Formula & Space group & Theory & Volume [Å^3/atom] \\
\hline
ScMnLiSe3 & P6322 & r2SCAN+rVV10 & 20 \\
ordered GeTe0.5S0.5 & Pmc21 & GGA-PBE & 26 \\